| Formula | Symmetry | Functional | Remark | Result |
|---|---|---|---|---|
| Y6PtTe5 | C2/m | r2SCAN+rVV10 | - | number of electrons in occupied 4d states per Y atom 2.1; band center ε_4d − EF of occupied Y states -2.86 eV; number of electrons in occupied 5d states per Pt atom 8.7; band center ε_5d − EF of occupied Pt states -3.82 eV; number of electrons in occupied 5s states per Te atom 1.7; band center ε_5s − EF of occupied Te states -12.40 eV |
| TlU2Se6 | Immm | r2SCAN+rVV10 | - | magnitude of the spin contribution to the uranium magnetic moment in the presence of SOC 1.80 μ_B |
| Y4GeSe2S | P2/m | DFT-r2SCAN | metallic, and in good metals electrons carry most of the heat | ratio of bulk modulus to shear modulus 1.54; P-wave velocity VP 5.26 km s⁻¹; transverse sound velocity 3.10 km s⁻¹; average sound velocity 3.44 km s⁻¹; Debye characteristic temperature 356 K; κph,min 0.77 W/mK |
| V2MnCo3Ga2 | Pn-3m | DFT-r2SCAN | - | compression modulus 177 GPa |
| Sr2AuAl7 | P-4m2 | DFT-r2SCAN | - | average volume per atom 21.7 Å3/atom |
| ZnSe2O5 | C2/c | DFT-r2SCAN | - | average Bader charge of Zn 1.46 e; average Bader charge of Se 2.09 e; average Bader charge of O -1.13 e |
| Hf5Co4Cu | P4/mmm | DFT-r2SCAN | - | elastic constant C11 245 GPa; elastic constant C12 89.9 GPa; elastic constant C13 102 GPa; elastic constant C33 241 GPa; elastic constant C44 79.8 GPa; elastic constant C66 78.3 GPa |
| LaMg2Ag | Cmcm | DFT-r2SCAN | - | plasma frequency 3.34 eV; root mean square (RMS) electron velocity on the Fermi surface 4.25 ×10⁵ m/s; interconnect figure of merit ρλ 20.1 ×10⁻¹⁶ Ω m²; lowest plasma frequency ωp 3.07 eV; Drude plasma energy (maximum over directions) 3.79 eV; resistivity–mean free path product along the best axis 16.0 ×10⁻¹⁶ Ω m² |